Calculations on In2GaAlSb3As (space group P1) with r²SCAN yield a lowest optical phonon at the zone centre (negative if imaginary) of 52.12 cm⁻¹.
With GGA-PBEsol, we obtain for Hf5Ni3 (space group P4/mmm) a lowest optical phonon at the zone centre (negative if imaginary) of 41.14 cm⁻¹.
Calculations on ZrTe (space group P4/nmm) with optB88-vdW yield a lowest optical phonon at the zone centre (negative if imaginary) of 61.46 cm⁻¹.
Calculations on BaAu2Ga2 (space group I4/mmm) (+2.25% [001] uniaxial strain) with r²SCAN yield a lowest optical phonon at the zone centre (negative if imaginary) of 55.40 cm⁻¹.
Calculations on L21 NbRu2Al (+1% [111] uniaxial strain) with SevenNet-0 (machine-learned potential) yield a lowest optical phonon at the zone centre (negative if imaginary) of 49.76 cm⁻¹.
Calculations on Cr6AlSi (space group P4/mmm) with PET-OMat-S (machine-learned potential) yield a lowest optical phonon at the zone centre (negative if imaginary) of 166.4 cm⁻¹.
Calculations on Ge5Si2C (space group Cmm2) (under an applied pressure of 8 GPa) with GGA-PBEsol yield a lowest optical phonon at the zone centre (negative if imaginary) of 68.70 cm⁻¹.
With GGA-PBEsol, we obtain for stannite Cu2ZnGeSe4 (space group I-42m) (+2% biaxial strain in the (001) plane) a lowest optical phonon at the zone centre (negative if imaginary) of 59.50 cm⁻¹.
Calculations on SnGe3O4 (space group P1) (+0.75% biaxial strain in the (001) plane) with rVV10 yield a lowest optical phonon at the zone centre (negative if imaginary) of 86.41 cm⁻¹.
Calculations on Cu3PSe4 (space group I-42m) with LDA+U yield a lowest optical phonon at the zone centre (negative if imaginary) of 53.88 cm⁻¹.
With r²SCAN, we obtain for Ga2S2Se (space group Cc) (-3% isotropic strain within the (001) plane) a lowest optical phonon at the zone centre (negative if imaginary) of 65.15 cm⁻¹.
With PET-OMat-S (machine-learned potential), we obtain for TiTa3Zr2N6 (space group R32) a lowest optical phonon at the zone centre (negative if imaginary) of 149.8 cm⁻¹.